[TASK] interstitial H near the interface of amorphous La2O3 on amorphous SiO2, 2.4 Å into the amorphous SiO2 from interface 1, bonded to 1 O at charge +1, bonded to 1 Si at charge -1 (remark: one site in one model; shallow levels aren't counted; includes a wider rearrangement of the stack): q(EF = E_VBM), a-La₂O₃ = 1 e, stable charge state with the Fermi level at the conduction band minimum of a-La₂O₃ = -1 e